Computed values

Within rev-vdW-DF2, the reaction TiF* + H* → Ti* + HF* on Si-terminated C54-TiSi2(111) (remark: the saddle is only one stage's, and another may be higher; DFT didn't follow the whole path; the saddle is mainly another motion than the bond's breaking) is found to have a TS Ti···F distance (bond cleavage) of 4.71 Å, a fluorine-hydrogen distance in the activated complex (bond being formed) of 0.94 Å, a TS imaginary mode frequency with a frozen slab (absolute value) of 172 cm^-1, a q_Bader(ads) at the TS of 0.91 e and a zero-point vibrational energy correction to the forward reaction barrier of 0.03 eV.
the reaction Al(N(CH3)2)2* + TiF4* → Al(N(CH3)2)2F* + TiF3* on Al-terminated γ-TiAl(110) was studied in rev-vdW-DF2, where its TS Ti···F distance (bond cleavage) equals 2.50 Å, its aluminum-fluorine distance in the activated complex (bond being formed) equals 2.10 Å, its TS imaginary mode frequency with a frozen slab (absolute value) equals 133 cm^-1, its q_Bader(ads) at the TS equals -2.76 e and its zero-point vibrational energy correction to the forward reaction barrier equals -0.01 eV.
the reaction TiF* + H* → Ti* + HF* on Al-terminated Al3Ti(110) was studied in rev-vdW-DF2, where its TS Ti···F distance (bond cleavage) equals 3.84 Å, its fluorine-hydrogen distance in the activated complex (bond being formed) equals 0.95 Å, its TS imaginary mode frequency with a frozen slab (absolute value) equals 36 cm^-1, its q_Bader(ads) at the TS equals 0.52 e and its zero-point vibrational energy correction to the forward reaction barrier equals 0.05 eV.
*Ti(NH₃)F₄ → *Ti(NH₃)F₃ + *F on the N/Ti-terminated TiN(100) facet was studied in rev-vdW-DF2, where its TS Ti···F distance (bond cleavage) equals 3.51 Å, its TS imaginary mode frequency with a frozen slab (absolute value) equals 100 cm^-1, its q_Bader(ads) at the TS equals -0.96 e and its zero-point vibrational energy correction to the forward reaction barrier equals -0.02 eV.